DFT results

Crystal  Symmetry  Case  Functional  Remark  Result
AuBe5-type LuCu₅  -  Zn_Cu center (6-fold site), 1 out of 20  DFT-PBE  -  substitution energy -0.16 eV
TlInI₂  -  freestanding sheet  DFT (LDA)  -  energy of mixing from InI and TlI as such sheets 0.291 meV/atom
KNa₂Cl₃  Immm  -  DFT-PBEsol  -  volume 24.9 Å³/atom
BAs  P63/mmc  Si substituting for As, 1 in 24  DFT (LDA)  -  substitution energy 0.70 eV
HfO2  Pca21  (100) surface, 10.5 Å film  DFT-PBEsol  -  surface energy 2.86 J/m2
In₄PAs₃  R3m  S_As center (site 1 of 3), 1 out of 12  DFT (r2SCAN)  doubtful  substitution energy 0.08 eV
Bi₃SbSe₃Te₃  -  freestanding sheet  hybrid DFT (HSE06)  doubtful  electron affinity 4.77 eV
skippenite (Bi₂Se₂Te)  -  neutral Bi_Se center, 35-atom supercell, elemental reference states  PET-OMat-S+D3(BJ) (machine-learned potential)  -  formation energy 1.06 eV
AgAlSSe(010) surface  Cc  4.2 Å thick  DFT-PBE  -  ionization potential 6.21 eV
RbLiO  P6₃/mmc  Pb_Li center, 1 out of 8  DFT-PBEsol  doubtful  net spin moment of the cell 1 μB
Mg₂Zn₃CdO₆  Cm  -  SevenNet-l3i5 (machine-learned potential)  -  volume 13.1 Å³/atom
Cd4Mg4Se3Te5  Pm  -  DFT (r2SCAN)  -  formation energy -0.91 eV/atom
YIn₂GaN₄(010) surface  Cm  8.9 Å thick  HSE06@PBE  -  electron affinity 3.56 eV
GaAl4P4As  R3m  (11-20) surface, 3.9 Å film  SCAN  -  electron affinity 3.69 eV
YScInN₃  -  (010)-cut slab, ~7 Å thick, indexed on the ordered crystal's axes, outermost Y replaced by Lu  DFT-PBE  -  electron affinity 2.87 eV
H4NBr  P-43m  (110) surface, 11.2 Å film  PBE0@PBE  -  electron affinity 1.17 eV